Calculated properties

When C₁₄H₂₆Cl₄Hg₂N₂O₄P₂S₂ (P1̄) is calculated with r2SCAN+rVV10, the m_e* at 8° from [11̄0] is 1.1 mₑ, the m_e* at 8° from [110] is 1.9 mₑ and the effective mass of electrons along the ab-plane normal is 23 mₑ.